First-principles data

Within rev-vdW-DF2, Sb2SSeTe in Pm is found to have a volume of 28.1 Å³ per atom.

Within HSE06 hybrid DFT, the (11-20) surface of V2CGe in R3m (5.9 Å film) is found to have a work function of 3.95 eV.

Within r²SCAN+D3(BJ)-ATM, CrB-type ZrSi is found to have a density of states within about 0.2 eV of the Fermi level of 0.254 states/eV per atom and a mean Fermi velocity of 5.137 10⁵ m/s.

The (110) surface of Cs2TcBr6 in Fm-3m (11.1 Å film) was studied in DFT (PBEsol), where its density of states within about 0.2 eV of the Fermi level equals 1.496 states/eV per atom.

Sc substituting for Zr (Sc_Zr) (site 1 of 2) in a sheet of SnZr4Se10 (Sc doping level: 6.25%) was studied in DFT (PBEsol) (remark: doubtful), where its work function equals 5.75 eV.

As2PS6 in No. 162 was studied in r²SCAN+rVV10, where its volume equals 20.3 Å³ per atom.

LaYCrN4 in P21/m was studied in OFR2, where its hole mass (harmonic mean over directions) equals 1.610 m_e.

Br substituting for S (Br_S) (next to 1 Ag, 1 Cd and 2 In) in InCd2AgS4 in No. 8 (1-in-16 replacement) was studied in DFT (PBEsol), where its theoretical gap between filled and empty levels equals 0.000 eV.

ZrTaN3 in Pnma was studied in DFT (PBEsol), where its volume equals 10.5 Å³ per atom.

The neutral H interstitial (H_i) in InZnMoF6 in No. 149 (supercell size: 27 atoms) was studied in DFT (PBEsol), where its largest shift of a host atom equals 1.538 Å.

Within rVV10, a two-dimensional crystal of BiAs3S6 in No. 11 (1L) is found to have an electron affinity of 4.69 eV.

Ti4VAl in Amm2 was studied in r2SCAN meta-GGA, where its bulk modulus equals 126 GPa.

Within DFT (PBEsol), a neutral B interstitial in NbMnAu2 in P4/mmm (32-atom cell) is found to have a density of states within about 0.4 eV of the Fermi level of 0.732 states/eV per atom, a net spin moment of the cell of 0.000 μB and a largest spin moment on one atom of 3.734 μB.

A neutral Si-site vacancy (V_Si) in SnMg2SiN4 in No. 17 (supercell size: 32 atoms) was studied in DFT (PBEsol) (remark: doubtful: two programs disagree under PBEsol), where its net spin moment of the cell equals 4 μB.

AlCrTiC in No. 187 was studied in r2SCAN meta-GGA, where its density of states within about 0.4 eV of the Fermi level equals 0.678 states/eV per atom.

Within MACE-MPA-0 (machine-learned potential), CaLa5Au6 in Immm is found to have a shear modulus (Hill average) of 18.78 GPa, a Young's modulus (Hill average) of 50.92 GPa, a Poisson's ratio (Hill average) of 0.355, a longitudinal speed of sound in a polycrystal of 2.901 km/s, a transverse speed of sound in a polycrystal of 1.374 km/s and an elastic Debye temperature of 154.1 K.

Cl substituting for Te (Cl_Te) in ordered SnS0.5Te0.5 in No. 26 (1-in-8 replacement) was studied in MACE-MPA-0 (machine-learned potential), where its substitution energy equals -0.95 eV.

Within DFT (PBEsol), Sn substituting for Ni (Sn_Ni) in NiTa3S6 in No. 182 (1-in-4 replacement) is found to have a density of states within about 0.4 eV of the Fermi level of 0.449 states/eV per atom, a spin polarisation near the Fermi level of 0.85 %, a net spin moment of the cell of 3.931 μB and a largest spin moment on one atom of 0.693 μB.

Hf substituting for Ta (Hf_Ta) in Al2Ru3Ta in No. 123 (1-in-4 replacement) was studied in MACE-MPA-0 (machine-learned potential), where its substitution energy equals -0.28 eV.

the IrTiP(10-10) surface in No. 189 (thickness t = 16.1 Å) was studied in r2SCAN meta-GGA, where its work function equals 4.05 eV.

Within optB88-vdW, the LaCaAsSe(11-20) surface in No. 160 (thickness t = 10.7 Å) is found to have an electron affinity of 3.28 eV.

Within mBEEF, Al substituting for Si (Al_Si) in RuTiSi in No. 62 (1-in-8 replacement) (remark: doubtful: it includes the strain energy of another functional's geometry) is found to have a substitution energy of 0.97 eV.

Within DFT (PBEsol), InZnLa6 in No. 139 (remark: without LO-TO splitting) is found to have a highest zone-center phonon of 136 cm⁻¹.

Within DFT (PBEsol), the Ru5TaSi4(101) surface in No. 123 (thickness t = 8.6 Å) is found to have a work function of 4.69 eV.

N substituting for C (N_C) (site 1 of 4) in ordered Ge2.75Si0.25C in No. 6 (1-in-8 replacement) was studied in r2SCAN meta-GGA (remark: doubtful), where its substitution energy equals 0.00 eV.

A neutral Cl vacancy (site 2 of 3) in WCl4 in C2/m (40-atom cell, Cl-rich) was studied in r2SCAN meta-GGA (remark: doubtful: it includes the strain energy of another functional's geometry), where its formation energy equals 3.09 eV.

the Os2YSi2(100) surface in No. 139 (thickness t = 8.2 Å) was studied in DFT (PBEsol), where its theoretical band gap equals 0.00 eV.

Within DFT (PBEsol), Ti4HfC2N3 in No. 107 is found to have a lowest optical phonon at the zone centre (negative if imaginary) of 121.1 cm⁻¹.

Ni2MoSi3 in No. 26 was studied in HSE12s, where its density of states within about 0.4 eV of the Fermi level equals 0.171 states/eV per atom.

Within r2SCAN meta-GGA, Pb substituting for Tl (Pb_Tl) in TlLi2 in No. 63 (1-in-12 replacement) is found to have a lattice constant a of 4.729 Å, a lattice constant b of 10.11 Å, a lattice constant c of 4.773 Å, a mean distance from the doped site to its 14 nearest neighbours of 3.118 Å and a change in volume per atom of 0.351 %.

A neutral Zr vacancy (site 1 of 2) in ZrTiN2 in P-3m1 (48-atom cell) was studied in HSE06 hybrid DFT, where its density of states within about 0.4 eV of the Fermi level equals 0.285 states/eV per atom.

Sr5Ca2 in C2/m was studied in mBEEF, where its density of states within about 0.4 eV of the Fermi level equals 1.067 states/eV per atom.